First-principles data

1. (110)-oriented L10 PtZn surface, d_slab = 14.2 Å: DFT (PBE) average DOS within approximately ±0.2 eV of the Fermi level 0.302 states/eV per atom